Rb3Ag2ZnF9 [P-3m1] by r2SCAN meta-GGA => number of 4p electrons per rubidium atom in filled states 6.0, centre of gravity of the occupied Rb 4p states with respect to the top of the valence band -8.96 eV, number of 4d electrons per silver atom in filled states 9.4, centre of gravity of the occupied Ag 4d states with respect to the top of the valence band -2.81 eV, number of 3d electrons per zinc atom in filled states 9.9, centre of gravity of the occupied Zn 3d states with respect to the top of the valence band -4.30 eV
CsTlZrCl6 [P-31c] by r²SCAN+rVV10 => number of 3p electrons per chlorine atom in filled states 5.5, centre of gravity of the occupied Cl 3p states with respect to the top of the valence band -1.52 eV
ordered Hf0.5Zr0.5In [P4/mmm] by r2SCAN meta-GGA => number of 5d electrons per hafnium atom in filled states 3.0, centre of gravity of the occupied Hf 5d states with respect to the Fermi energy -1.76 eV, number of 4d electrons per zirconium atom in filled states 3.2, centre of gravity of the occupied Zr 4d states with respect to the Fermi energy -1.65 eV, number of 5s electrons per indium atom in filled states 1.0, centre of gravity of the occupied In 5s states with respect to the Fermi energy -6.29 eV
Sc3PbC [Pm-3m] by r2SCAN meta-GGA => number of 3d electrons per scandium atom in filled states 1.8, centre of gravity of the occupied Sc 3d states with respect to the Fermi energy -2.45 eV, number of 6s electrons per lead atom in filled states 1.5, centre of gravity of the occupied Pb 6s states with respect to the Fermi energy -9.56 eV, number of 6p electrons per lead atom in filled states 3.4, centre of gravity of the occupied Pb 6p states with respect to the Fermi energy -2.84 eV
Y2RhIrSi4 [Amm2] by r2SCAN meta-GGA => number of 3p electrons per silicon atom in filled states 2.8, centre of gravity of the occupied Si 3p states with respect to the Fermi energy -3.75 eV
Sr2NiH6 [Cmce] by r2SCAN meta-GGA => number of 3d electrons per nickel atom in filled states 8.9, centre of gravity of the occupied Ni 3d states with respect to the top of the valence band -1.64 eV, number of 1s electrons per hydrogen atom in filled states 1.5, centre of gravity of the occupied H 1s states with respect to the top of the valence band -3.41 eV
Mn2GeO4 [Pnma] by r²SCAN+U => number of 3d electrons per manganese atom in filled states 5.2, centre of gravity of the occupied Mn 3d states with respect to the top of the valence band -2.39 eV, number of 4s electrons per germanium atom in filled states 0.5, centre of gravity of the occupied Ge 4s states with respect to the top of the valence band -8.26 eV, number of 4p electrons per germanium atom in filled states 1.0, centre of gravity of the occupied Ge 4p states with respect to the top of the valence band -5.48 eV
Sc2Co3Ni [P63/mmc] by r2SCAN meta-GGA => number of 3d electrons per scandium atom in filled states 2.0, centre of gravity of the occupied Sc 3d states with respect to the Fermi energy -2.21 eV, number of 3d electrons per cobalt atom in filled states 7.8, centre of gravity of the occupied Co 3d states with respect to the Fermi energy -2.48 eV, number of 3d electrons per nickel atom in filled states 8.9, centre of gravity of the occupied Ni 3d states with respect to the Fermi energy -2.05 eV
C11H12N2S [P-1] by r²SCAN+rVV10 => number of 2p electrons per carbon atom in filled states 2.8, centre of gravity of the occupied C 2p states with respect to the top of the valence band -4.95 eV, number of 1s electrons per hydrogen atom in filled states 0.7, centre of gravity of the occupied H 1s states with respect to the top of the valence band -5.43 eV, number of 2p electrons per nitrogen atom in filled states 3.5, centre of gravity of the occupied N 2p states with respect to the top of the valence band -4.55 eV
MgO [R-3m] by r2SCAN meta-GGA => number of 2p electrons per oxygen atom in filled states 5.5, centre of gravity of the occupied O 2p states with respect to the top of the valence band -1.90 eV
Fe2MnSb [Fm-3m] by r2SCAN meta-GGA => number of 5p electrons per antimony atom in filled states 3.8, centre of gravity of the occupied Sb 5p states with respect to the Fermi energy -5.08 eV
ordered Mg0.5Cd0.5Te [Cm] by r²SCAN+rVV10 => number of 4d electrons per cadmium atom in filled states 10, centre of gravity of the occupied Cd 4d states with respect to the top of the valence band -8.00 eV, number of 5s electrons per tellurium atom in filled states 1.9, centre of gravity of the occupied Te 5s states with respect to the top of the valence band -10.42 eV, number of 5p electrons per tellurium atom in filled states 5.2, centre of gravity of the occupied Te 5p states with respect to the top of the valence band -1.69 eV
Ba4RhAsBr2 [P2/m] by r²SCAN+rVV10 => number of 4p electrons per arsenic atom in filled states 5.0, centre of gravity of the occupied As 4p states with respect to the top of the valence band -0.64 eV, number of 4p electrons per bromine atom in filled states 5.8, centre of gravity of the occupied Br 4p states with respect to the top of the valence band -4.30 eV
MgPdF6 [R-3] by r2SCAN meta-GGA => number of 4d electrons per palladium atom in filled states 7.5, centre of gravity of the occupied Pd 4d states with respect to the top of the valence band -3.37 eV, number of 2p electrons per fluorine atom in filled states 5.6, centre of gravity of the occupied F 2p states with respect to the top of the valence band -2.70 eV
SrZnGa2Sn [Imm2] by r2SCAN meta-GGA => number of 5s electrons per tin atom in filled states 1.5, centre of gravity of the occupied Sn 5s states with respect to the Fermi energy -7.56 eV, number of 5p electrons per tin atom in filled states 3.0, centre of gravity of the occupied Sn 5p states with respect to the Fermi energy -3.37 eV
Sc3Ni8Sn [P3m1] by r2SCAN meta-GGA => number of 3d electrons per scandium atom in filled states 2.0, centre of gravity of the occupied Sc 3d states with respect to the Fermi energy -2.43 eV, number of 3d electrons per nickel atom in filled states 8.9, centre of gravity of the occupied Ni 3d states with respect to the Fermi energy -2.05 eV, number of 5s electrons per tin atom in filled states 1.4, centre of gravity of the occupied Sn 5s states with respect to the Fermi energy -8.55 eV
TaI4 [P-1] by r²SCAN+rVV10 => number of 5d electrons per tantalum atom in filled states 3.8, centre of gravity of the occupied Ta 5d states with respect to the top of the valence band -3.00 eV, number of 5p electrons per iodine atom in filled states 5.1, centre of gravity of the occupied I 5p states with respect to the top of the valence band -2.60 eV
SrCrSn(PO4)3 [R-3] by r²SCAN+U => number of 3p electrons per phosphorus atom in filled states 1.0, centre of gravity of the occupied P 3p states with respect to the top of the valence band -5.57 eV, number of 2p electrons per oxygen atom in filled states 5.1, centre of gravity of the occupied O 2p states with respect to the top of the valence band -3.34 eV
CuMnCrSe4 [Imma] by r2SCAN meta-GGA => number of 4p electrons per selenium atom in filled states 4.7, centre of gravity of the occupied Se 4p states with respect to the Fermi energy -3.32 eV
MoO2Br2 [Pmm2] by r²SCAN+rVV10 => number of 4d electrons per molybdenum atom in filled states 3.6, centre of gravity of the occupied Mo 4d states with respect to the top of the valence band -4.67 eV, number of 2p electrons per oxygen atom in filled states 4.6, centre of gravity of the occupied O 2p states with respect to the top of the valence band -4.12 eV, number of 4p electrons per bromine atom in filled states 5.2, centre of gravity of the occupied Br 4p states with respect to the top of the valence band -1.47 eV
NbV2Se6 [C2/m] by r²SCAN+rVV10 => number of 4d electrons per niobium atom in filled states 4.0, number of 3d electrons per vanadium atom in filled states 3.8, centre of gravity of the occupied V 3d states with respect to the Fermi energy -2.18 eV, number of 4p electrons per selenium atom in filled states 4.4, centre of gravity of the occupied Se 4p states with respect to the Fermi energy -3.13 eV
LaPd7O12 [Im-3] by r2SCAN meta-GGA => number of 2p electrons per oxygen atom in filled states 4.8, centre of gravity of the occupied O 2p states with respect to the Fermi energy -4.24 eV
NaTl2GaF6 [Fm-3m] by r2SCAN meta-GGA => number of 4p electrons per gallium atom in filled states 0.6, centre of gravity of the occupied Ga 4p states with respect to the top of the valence band -4.18 eV, number of 2p electrons per fluorine atom in filled states 5.6, centre of gravity of the occupied F 2p states with respect to the top of the valence band -2.64 eV
Ti2NbAlC [P4/mmm] by r2SCAN meta-GGA => number of 2p electrons per carbon atom in filled states 3.3, centre of gravity of the occupied C 2p states with respect to the Fermi energy -4.08 eV